1. Al2NP (P3m1), at 4.5 GPa: HSE06 calculated lowest direct bandgap 0.225 eV
2. tetragonal InBi (P4/nmm), +2.4% biaxial strain parallel to (001), zero out-of-plane strain: HSE06 Fermi velocity averaged over the Fermi surface 6.940 10⁵ m/s, elastic strain energy 10.07 meV atom⁻¹, average in-plane normal stress (+ tensile, − compressive) 2.136 GPa